Computed values

An O atom (bonded to 3 In and 2 Zn; 3.07 Å from the defect) at an O vacancy (charge +2; the missing O was bonded to 4 In and 1 Zn; nearest metals In at 2.3 Å, In at 2.3 Å, Zn at 2.4 Å, In at 2.4 Å and In at 2.5 Å) in a-InZnO (In:Zn = 2:1) was studied in r²SCAN (remark: not checked against measurements; a learned potential made the glass; without the cell's charged background, about 0.2 eV higher per unit of positive charge; with the core hole its sign may differ), where its initial-state O 1s core-level binding energy shift relative to the O average in the defect-free film equals 0.77 eV and its O 1s BE shift (initial state only, same atom, defective minus pristine) equals 0.55 eV.
Within r²SCAN, an O atom (bonded to 2 Ga and 1 Zn; 3.58 Å from the defect) at an O vacancy (charge +2; the missing O was bonded to 2 Ga and 1 Zn; nearest metals Zn at 2.6 Å, Zn at 3.0 Å, Ga at 3.1 Å, Ga at 3.2 Å and Ga at 3.6 Å) in a-GaZnO (Ga:Zn = 2:1) (remark: not checked against measurements; a learned potential made the glass; without the cell's charged background, about 0.2 eV higher per unit of positive charge; with the core hole its sign may differ) is found to have an initial-state O 1s core-level binding energy shift relative to the O average in the defect-free film of 0.49 eV and an O 1s BE shift (initial state only, same atom, defective minus pristine) of 0.25 eV.
Within r²SCAN, an O atom (bonded to 2 Ga and 1 Zn; 2.78 Å from the defect) at an O vacancy holding one H (charge -1; as H on metal; the missing O was bonded to 2 Ga and 1 Zn; nearest metals Ga at 1.8 Å, Ga at 1.8 Å, Zn at 2.4 Å, Zn at 3.0 Å and Zn at 3.3 Å) in a-GaZnO (Ga:Zn = 1:1) (remark: not checked against measurements; a learned potential made the glass; metals trap two of the electrons; without the cell's charged background, about 0.2 eV higher per unit of positive charge; with the core hole its sign may differ) is found to have an initial-state O 1s core-level binding energy shift relative to the O average in the defect-free film of -0.15 eV and an O 1s BE shift (initial state only, same atom, defective minus pristine) of -0.17 eV.
Within r²SCAN, an O atom (of a hydroxyl; neighbours Zn at 2.03 Å (which has 4 O), Zn at 2.04 Å (4 O), Zn at 2.14 Å (4 O); H at 0.985 Å; 0.98 Å from the defect) at interstitial H (charge -1; as a hydroxyl; nearest metals Zn at 2.5 Å, Zn at 2.5 Å, Zn at 2.5 Å, Zn at 2.8 Å and Ga at 3.2 Å) in amorphous In-Ga-Zn oxide (In:Ga:Zn = 1:1:4) (remark: not checked against measurements; a learned potential made the glass; it may ionize in a larger cell; metals trap two of the electrons, and in HSE06 such forms are almost never as stable as charge +1; without the cell's charged background, about 0.2 eV higher per unit of positive charge; with the core hole its sign may differ) is found to have an initial-state O 1s core-level binding energy shift relative to the O average in the defect-free film of 1.04 eV and an O 1s BE shift (initial state only, same atom, defective minus pristine) of 1.40 eV.
An O atom (bonded to 1 In and 3 Zn; 3.26 Å from the defect) at an O vacancy holding one H (charge +1; as H on metal; the missing O was bonded to 4 Zn; nearest metals Zn at 1.9 Å, Zn at 2.0 Å, Zn at 2.0 Å, Zn at 3.0 Å and Zn at 3.5 Å) in a-InZnO (In:Zn = 1:3) was studied in r²SCAN (remark: not checked against measurements; a learned potential made the glass; without the cell's charged background, about 0.2 eV higher per unit of positive charge; with the core hole its sign may differ), where its initial-state O 1s core-level binding energy shift relative to the O average in the defect-free film equals 0.02 eV and its O 1s BE shift (initial state only, same atom, defective minus pristine) equals 0.15 eV.
An O atom (bonded to 1 In, 1 Ga and 1 Zn; 1.64 Å from the defect) at an O vacancy holding two H (charge +2; as one H on metal and a hydroxyl; the missing O was bonded to 1 In, 1 Ga and 1 Zn; nearest metals Zn at 1.9 Å, Ga at 2.1 Å, In at 2.9 Å, Ga at 3.3 Å and Ga at 3.3 Å) in a-In–Ga–Zn–O with cation ratio In:Ga:Zn = 1:2:1 was studied in r²SCAN (remark: not checked against measurements; a learned potential made the glass; without the cell's charged background, about 0.2 eV higher per unit of positive charge; with the core hole its sign may differ), where its initial-state O 1s core-level binding energy shift relative to the O average in the defect-free film equals -0.20 eV and its O 1s BE shift (initial state only, same atom, defective minus pristine) equals 0.53 eV.
An O atom (bonded to 3 Ga; 3.02 Å from the defect) at an O vacancy (charge +2; the missing O was bonded to 2 In and 2 Ga; nearest metals Ga at 2.1 Å, In at 2.3 Å, Ga at 2.4 Å, In at 2.7 Å and Ga at 3.3 Å) in a-In–Ga–Zn–O with cation ratio In:Ga:Zn = 2:3:1 was studied in r²SCAN (remark: not checked against measurements; a learned potential made the glass; without the cell's charged background, about 0.2 eV higher per unit of positive charge; with the core hole its sign may differ), where its initial-state O 1s core-level binding energy shift relative to the O average in the defect-free film equals 0.94 eV and its O 1s BE shift (initial state only, same atom, defective minus pristine) equals 0.27 eV.
An O atom (bonded to 1 In, 1 Ga and 2 Zn; 2.74 Å from the defect) at an O vacancy holding one H (charge -1; as H on metal; the missing O was bonded to 1 Ga and 3 Zn; nearest metals Zn at 1.7 Å, Ga at 2.1 Å, Zn at 2.5 Å, Zn at 2.8 Å and In at 2.8 Å) in a-In–Ga–Zn–O with cation ratio In:Ga:Zn = 2:1:2 was studied in r²SCAN (remark: not checked against measurements; a learned potential made the glass; it may ionize in a larger cell; metals trap two of the electrons, and in HSE06 such forms are almost never as stable as charge +1; without the cell's charged background, about 0.2 eV higher per unit of positive charge; with the core hole its sign may differ), where its initial-state O 1s core-level binding energy shift relative to the O average in the defect-free film equals -0.09 eV and its O 1s BE shift (initial state only, same atom, defective minus pristine) equals 0.07 eV.
An O atom (bonded to 1 In, 2 Ga and 1 Zn; 2.64 Å from the defect) at an O vacancy (charge 0; the missing O was bonded to 2 In, 1 Ga and 1 Zn; nearest metals In at 1.7 Å, Ga at 1.8 Å, Zn at 2.2 Å, In at 2.4 Å and In at 3.4 Å) in a-In–Ga–Zn–O with cation ratio In:Ga:Zn = 3:2:1 was studied in r²SCAN (remark: not checked against measurements; a learned potential made the glass; with the core hole its sign may differ), where its initial-state O 1s core-level binding energy shift relative to the O average in the defect-free film equals 0.83 eV and its O 1s BE shift (initial state only, same atom, defective minus pristine) equals 0.41 eV.
Within r²SCAN, an O atom (bonded to 1 Ga and 3 Zn; 3.34 Å from the defect) at interstitial H (charge -1; as a hydroxyl; nearest metals Zn at 2.2 Å, Zn at 2.4 Å, Zn at 2.4 Å, Zn at 2.5 Å and Zn at 2.6 Å) in a-GaZnO (Ga:Zn = 1:2) (remark: not checked against measurements; a learned potential made the glass; metals trap two of the electrons, and in HSE06 such forms are almost never as stable as charge +1; includes a lasting rearrangement of the glass; without the cell's charged background, about 0.2 eV higher per unit of positive charge; with the core hole its sign may differ) is found to have an initial-state O 1s core-level binding energy shift relative to the O average in the defect-free film of 0.23 eV and an O 1s BE shift (initial state only, same atom, defective minus pristine) of -0.21 eV.
Within r²SCAN, an O atom (bonded to 3 In and 1 Zn; 3.32 Å from the defect) at an O vacancy (charge +2; the missing O was bonded to 2 In, 1 Ga and 1 Zn; nearest metals In at 2.0 Å, Ga at 2.1 Å, In at 2.6 Å, Zn at 2.8 Å and Zn at 3.2 Å) in amorphous In-Ga-Zn oxide (In:Ga:Zn = 3:1:2) (remark: not checked against measurements; a learned potential made the glass; includes a lasting rearrangement of the glass; without the cell's charged background, about 0.2 eV higher per unit of positive charge; with the core hole its sign may differ) is found to have an initial-state O 1s core-level binding energy shift relative to the O average in the defect-free film of 0.19 eV and an O 1s BE shift (initial state only, same atom, defective minus pristine) of 0.03 eV.
An O atom (bonded to 3 Ga and 1 Zn; 3.61 Å from the defect) at interstitial H (charge -1; as H on metal; nearest metals Ga at 1.6 Å, Ga at 1.7 Å, Ga at 2.8 Å, Ga at 3.0 Å and Ga at 3.1 Å) in a-GaZnO (Ga:Zn = 5:1) was studied in r²SCAN (remark: not checked against measurements; a learned potential made the glass; usually not the lowest form at this charge; without the cell's charged background, about 0.2 eV higher per unit of positive charge; with the core hole its sign may differ), where its initial-state O 1s core-level binding energy shift relative to the O average in the defect-free film equals 0.18 eV and its O 1s BE shift (initial state only, same atom, defective minus pristine) equals -0.27 eV.
Within r²SCAN, an O atom (neighbours Ga at 1.84 Å (which has 4 O), Zn at 1.87 Å (3 O), Zn at 1.90 Å (3 O); 3.25 Å from the defect) at an O vacancy with one H 2.5 Å away (charge -1; as H on metal; the missing O was bonded to 1 In and 2 Zn; the metals nearest to the vacant site are Zn at 1.2 Å, In at 1.9 Å, Zn at 2.8 Å, Ga at 3.1 Å and Ga at 3.4 Å) in amorphous InGaZnO4 of low density (5.24 g/cm³) (remark: not checked against measurements; a learned potential made the glass; metals trap two of the electrons, and in HSE06 such forms are almost never as stable as charge +1; without the cell's charged background, about 0.2 eV higher per unit of positive charge; with the core hole its sign may differ) is found to have an initial-state O 1s core-level binding energy shift relative to the O average in the defect-free film of 0.63 eV and an O 1s BE shift (initial state only, same atom, defective minus pristine) of 0.58 eV.
Within r²SCAN, an O atom (bonded to 2 In, 1 Ga and 1 Zn; 2.94 Å from the defect) at interstitial H (charge -1; as a hydroxyl; nearest metals Zn at 2.5 Å, Zn at 2.8 Å, In at 2.8 Å, In at 2.8 Å and Zn at 2.8 Å) in a-In–Ga–Zn–O with cation ratio In:Ga:Zn = 5:1:3 (remark: not checked against measurements; a learned potential made the glass; it may ionize in a larger cell; metals trap two of the electrons, and in HSE06 such forms are almost never as stable as charge +1; includes a lasting rearrangement of the glass; without the cell's charged background, about 0.2 eV higher per unit of positive charge; with the core hole its sign may differ) is found to have an initial-state O 1s core-level binding energy shift relative to the O average in the defect-free film of 0.53 eV and an O 1s BE shift (initial state only, same atom, defective minus pristine) of -0.27 eV.
An O atom (bonded to 2 In and 1 Ga; 3.91 Å from the defect) at interstitial H (charge +1; as a hydroxyl; nearest metals In at 2.7 Å, Zn at 2.9 Å, In at 3.0 Å, Zn at 3.0 Å and In at 3.0 Å) in a-In–Ga–Zn–O with cation ratio In:Ga:Zn = 2:2:1 was studied in r²SCAN (remark: not checked against measurements; a learned potential made the glass; includes a lasting rearrangement of the glass; without the cell's charged background, about 0.2 eV higher per unit of positive charge; with the core hole its sign may differ), where its initial-state O 1s core-level binding energy shift relative to the O average in the defect-free film equals -0.46 eV and its O 1s BE shift (initial state only, same atom, defective minus pristine) equals -0.05 eV.
Within r²SCAN, an O atom (of a hydroxyl; neighbours In at 2.22 Å (which has 6 O), In at 2.29 Å (5 O), In at 2.40 Å (6 O); H at 0.972 Å; 0.97 Å from the defect) at interstitial H (charge -1; as a hydroxyl; nearest metals Zn at 2.6 Å, In at 2.6 Å, In at 2.7 Å, In at 2.8 Å and In at 2.8 Å) in a-InZnO (In:Zn = 5:1) (remark: not checked against measurements; a learned potential made the glass; it may ionize in a larger cell; metals trap two of the electrons, and in HSE06 such forms are almost never as stable as charge +1; includes a lasting rearrangement of the glass; without the cell's charged background, about 0.2 eV higher per unit of positive charge; with the core hole its sign may differ) is found to have an initial-state O 1s core-level binding energy shift relative to the O average in the defect-free film of 0.81 eV and an O 1s BE shift (initial state only, same atom, defective minus pristine) of 0.80 eV.
Within r²SCAN, an O atom (bonded to 3 Ga; 3.14 Å from the defect) at an O vacancy holding one H (charge +1; as H on metal; the missing O was bonded to 3 Ga; nearest metals Ga at 2.0 Å, Ga at 2.0 Å, Ga at 2.2 Å, Ga at 3.1 Å and Ga at 3.3 Å) in Ga2O3 in the amorphous phase (remark: not checked against measurements; a learned potential made the glass; without the cell's charged background, about 0.2 eV higher per unit of positive charge; with the core hole its sign may differ) is found to have an initial-state O 1s core-level binding energy shift relative to the O average in the defect-free film of 0.26 eV and an O 1s BE shift (initial state only, same atom, defective minus pristine) of 0.12 eV.
Within r²SCAN, an O atom (bonded to 1 In, 2 Ga and 1 Zn; 2.17 Å from the defect) at an O vacancy holding two H (charge +2; as one H on metal and a hydroxyl; the missing O was bonded to 2 Ga and 2 Zn; nearest metals Zn at 1.5 Å, Ga at 1.9 Å, Zn at 2.2 Å, Ga at 2.3 Å and Ga at 3.3 Å) in a-In–Ga–Zn–O with cation ratio In:Ga:Zn = 1:3:2 (remark: not checked against measurements; a learned potential made the glass; without the cell's charged background, about 0.2 eV higher per unit of positive charge; with the core hole its sign may differ) is found to have an initial-state O 1s core-level binding energy shift relative to the O average in the defect-free film of 0.03 eV and an O 1s BE shift (initial state only, same atom, defective minus pristine) of 0.43 eV.
An O atom (bonded to 1 In and 2 Ga; 2.88 Å from the defect) at an O vacancy (charge +2; the missing O was bonded to 2 In and 1 Ga; nearest metals Ga at 2.0 Å, In at 2.3 Å, In at 2.5 Å, Ga at 2.7 Å and In at 3.0 Å) in a-InGaO (In:Ga = 2:1) was studied in r²SCAN (remark: not checked against measurements; a learned potential made the glass; without the cell's charged background, about 0.2 eV higher per unit of positive charge; with the core hole its sign may differ), where its initial-state O 1s core-level binding energy shift relative to the O average in the defect-free film equals 0.04 eV and its O 1s BE shift (initial state only, same atom, defective minus pristine) equals -0.04 eV.
An O atom (bonded to 1 In and 2 Ga; to 1 In and 3 Ga without the defect; 2.60 Å from the defect) at an O vacancy (charge +2; the missing O was bonded to 2 In and 2 Ga; nearest metals Ga at 2.0 Å, Ga at 2.1 Å, In at 2.4 Å, In at 2.5 Å and Ga at 3.2 Å) in a-InGaO (In:Ga = 1:1) was studied in r²SCAN (remark: not checked against measurements; a learned potential made the glass; without the cell's charged background, about 0.2 eV higher per unit of positive charge; with the core hole its sign may differ), where its initial-state O 1s core-level binding energy shift relative to the O average in the defect-free film equals -0.02 eV and its O 1s BE shift (initial state only, same atom, defective minus pristine) equals 0.42 eV.
Within r²SCAN, an O atom (bonded to 1 Ga and 3 Zn; 2.86 Å from the defect) at an O vacancy holding one H (charge +1; as H on metal; the missing O was bonded to 4 Zn; nearest metals Zn at 1.9 Å, Zn at 2.0 Å, Zn at 2.0 Å, Zn at 2.4 Å and Zn at 3.1 Å) in amorphous Ga-Zn oxide (Ga:Zn = 1:5) (remark: not checked against measurements; a learned potential made the glass; without the cell's charged background, about 0.2 eV higher per unit of positive charge; with the core hole its sign may differ) is found to have an initial-state O 1s core-level binding energy shift relative to the O average in the defect-free film of -0.23 eV and an O 1s BE shift (initial state only, same atom, defective minus pristine) of 0.14 eV.
An O atom (bonded to 3 Ga; 3.94 Å from the defect) at an O vacancy (charge 0; the missing O was bonded to 1 In and 2 Ga; nearest metals Ga at 1.7 Å, In at 1.8 Å, Ga at 2.4 Å, Ga at 3.4 Å and Ga at 3.4 Å) in amorphous In-Ga oxide (In:Ga = 1:2) was studied in r²SCAN (remark: not checked against measurements; a learned potential made the glass; it may ionize in a larger cell; with the core hole its sign may differ), where its initial-state O 1s core-level binding energy shift relative to the O average in the defect-free film equals 0.49 eV and its O 1s BE shift (initial state only, same atom, defective minus pristine) equals -0.08 eV.
An O atom (bonded to 3 In; 3.99 Å from the defect) at interstitial H (charge -1; as a hydroxyl; nearest metals Zn at 2.2 Å, Zn at 2.4 Å, In at 2.5 Å, Zn at 2.7 Å and In at 2.7 Å) in a-In–Ga–Zn–O with cation ratio In:Ga:Zn = 5:1:6 was studied in r²SCAN (remark: not checked against measurements; a learned potential made the glass; it may ionize in a larger cell; metals trap two of the electrons, and in HSE06 such forms are almost never as stable as charge +1; without the cell's charged background, about 0.2 eV higher per unit of positive charge; with the core hole its sign may differ), where its initial-state O 1s core-level binding energy shift relative to the O average in the defect-free film equals -0.39 eV and its O 1s BE shift (initial state only, same atom, defective minus pristine) equals 0.26 eV.
An O atom (bonded to 3 In and 1 Ga; 2.62 Å from the defect) at an O vacancy holding two H (charge +2; as one H on metal and a hydroxyl; the missing O was bonded to 3 In and 1 Ga; nearest metals In at 2.1 Å, Ga at 2.2 Å, In at 2.2 Å, In at 2.5 Å and In at 3.4 Å) in a-InGaO (In:Ga = 3:1) was studied in r²SCAN (remark: not checked against measurements; a learned potential made the glass; without the cell's charged background, about 0.2 eV higher per unit of positive charge; with the core hole its sign may differ), where its initial-state O 1s core-level binding energy shift relative to the O average in the defect-free film equals -0.17 eV and its O 1s BE shift (initial state only, same atom, defective minus pristine) equals 0.42 eV.
Within r²SCAN, an O atom (bonded to 1 Ga and 3 Zn; 3.08 Å from the defect) at interstitial H (charge +1; as a hydroxyl; nearest metals Zn at 2.3 Å, Zn at 2.5 Å, Zn at 2.5 Å, Zn at 2.6 Å and Ga at 2.8 Å) in a-In–Ga–Zn–O with cation ratio In:Ga:Zn = 2:1:3 (remark: not checked against measurements; a learned potential made the glass; without the cell's charged background, about 0.2 eV higher per unit of positive charge; with the core hole its sign may differ) is found to have an initial-state O 1s core-level binding energy shift relative to the O average in the defect-free film of -0.09 eV and an O 1s BE shift (initial state only, same atom, defective minus pristine) of 0.22 eV.
An O atom (bonded to 1 In and 2 Ga; 3.43 Å from the defect) at an O vacancy holding one H (charge -1; as H on metal; the missing O was bonded to 1 In, 1 Ga and 2 Zn; nearest metals Zn at 1.9 Å, Zn at 2.0 Å, Ga at 2.2 Å, In at 2.2 Å and Ga at 3.4 Å) in a-In–Ga–Zn–O with cation ratio In:Ga:Zn = 1:4:1 was studied in r²SCAN (remark: not checked against measurements; a learned potential made the glass; metals trap two of the electrons, and in HSE06 such forms are almost never as stable as charge +1; includes a lasting rearrangement of the glass; without the cell's charged background, about 0.2 eV higher per unit of positive charge; with the core hole its sign may differ), where its initial-state O 1s core-level binding energy shift relative to the O average in the defect-free film equals 0.07 eV and its O 1s BE shift (initial state only, same atom, defective minus pristine) equals -0.05 eV.
Within r²SCAN, an O atom (bonded to 3 In and 1 Ga; 2.88 Å from the defect) at an O vacancy with one H 4.0 Å away (charge -1; as H on metal; the missing O was bonded to 2 In and 2 Zn; the metals nearest to the vacant site are Ga at 1.6 Å, In at 1.6 Å, Zn at 2.1 Å, Ga at 3.2 Å and Zn at 3.4 Å) in a-In–Ga–Zn–O with cation ratio In:Ga:Zn = 3:1:1 (remark: not checked against measurements; a learned potential made the glass; it may ionize in a larger cell; metals trap two of the electrons, and in HSE06 such forms are almost never as stable as charge +1; without the cell's charged background, about 0.2 eV higher per unit of positive charge; with the core hole its sign may differ) is found to have an initial-state O 1s core-level binding energy shift relative to the O average in the defect-free film of 0.07 eV and an O 1s BE shift (initial state only, same atom, defective minus pristine) of -0.08 eV.
Within r²SCAN, an O atom (bonded to 2 In and 1 Ga; to 1 In and 2 Ga without the defect; 2.96 Å from the defect) at an O vacancy holding one H (charge +1; as H on metal; the missing O was bonded to 3 Ga; nearest metals Ga at 1.5 Å, Ga at 1.9 Å, Ga at 3.4 Å, Ga at 3.6 Å and Ga at 3.6 Å) in amorphous In-Ga oxide (In:Ga = 1:5) (remark: not checked against measurements; a learned potential made the glass; includes a lasting rearrangement of the glass; without the cell's charged background, about 0.2 eV higher per unit of positive charge; with the core hole its sign may differ) is found to have an initial-state O 1s core-level binding energy shift relative to the O average in the defect-free film of -0.22 eV and an O 1s BE shift (initial state only, same atom, defective minus pristine) of -0.67 eV.
Within r²SCAN, an O atom (bonded to 2 In and 2 Zn; 3.08 Å from the defect) at interstitial H (charge -1; as H on metal; nearest metals Zn at 1.6 Å, In at 2.2 Å, Zn at 2.4 Å, Zn at 3.1 Å and In at 3.3 Å) in a-InZnO (In:Zn = 1:2) (remark: not checked against measurements; a learned potential made the glass; usually not the lowest form at this charge; without the cell's charged background, about 0.2 eV higher per unit of positive charge; with the core hole its sign may differ) is found to have an initial-state O 1s core-level binding energy shift relative to the O average in the defect-free film of 0.12 eV and an O 1s BE shift (initial state only, same atom, defective minus pristine) of -0.03 eV.
Within r²SCAN, an O atom (bonded to 1 In, 1 Ga and 1 Zn; 3.30 Å from the defect) at an O vacancy (charge +2; the missing O was bonded to 4 Zn; nearest metals Zn at 2.1 Å, Zn at 2.6 Å, Zn at 2.8 Å, Zn at 2.9 Å and Ga at 3.5 Å) in a-In–Ga–Zn–O with cation ratio In:Ga:Zn = 1:3:6 (remark: not checked against measurements; a learned potential made the glass; without the cell's charged background, about 0.2 eV higher per unit of positive charge; with the core hole its sign may differ) is found to have an initial-state O 1s core-level binding energy shift relative to the O average in the defect-free film of 0.30 eV and an O 1s BE shift (initial state only, same atom, defective minus pristine) of 0.26 eV.
An O atom (bonded to 3 In; 3.37 Å from the defect) at an O vacancy (charge 0; the missing O was bonded to 4 In; nearest metals In at 1.9 Å, In at 2.2 Å, In at 2.3 Å, In at 2.7 Å and In at 3.9 Å) in a-In–Ga–Zn–O with cation ratio In:Ga:Zn = 4:1:1 was studied in r²SCAN (remark: not checked against measurements; a learned potential made the glass; with the core hole its sign may differ), where its initial-state O 1s core-level binding energy shift relative to the O average in the defect-free film equals -0.38 eV and its O 1s BE shift (initial state only, same atom, defective minus pristine) equals 0.14 eV.